First-principles data

DFT-LDA predicts that a SrCuGe(11-20) slab (P6_3/mmc, No. 194) (8.3 Å film) (remark: doubtful: it includes the strain energy of another functional's geometry) has a surface energy γ of 1.22 J m-2.
GGA-PBEsol gives a monoclinic wolframite-type cupric tungstate(0 1 0) slab (11.0 Å film) (remark: not the ground state) a surface energy γ of 0.89 J m-2.
MEAM (force field) gives a Mo2Pd3(1 1 0) slab (I4/mmm, No. 139) (5.8 Å film) a surface energy γ of 2.11 J m-2.
MACE-MPA-0 (machine-learned potential) gives an Ir3Rh5(1 1 0) slab (P4/mmm, No. 123) (3.8 Å film) a surface energy γ of 2.41 J m-2.